DFT results

According to hybrid DFT (HSE06), ordered Sn0.5Si2.5N4 (F-43m) has a calculated band gap of 4.73 eV.

According to hybrid DFT (HSE06), the (100) surface of CoPd3 (I4/mmm) (7.6 Å film) has a net spin moment of 0.80 Bohr magnetons per atom.